First-principles data

## AgAl$_{3}$ (space group C2/m), Ge replacing Al (next to 4 Ag and 8 Al), sublattice concentration 1/27
PBE results
ΔE$_{sub}$: 0.39 eV

## InH2F (space group P4/mmm), O substituting for F, 1 in 8
LDA results
remark: doubtful: it includes the strain energy of another functional's geometry
ΔE$_{sub}$: 2.75 eV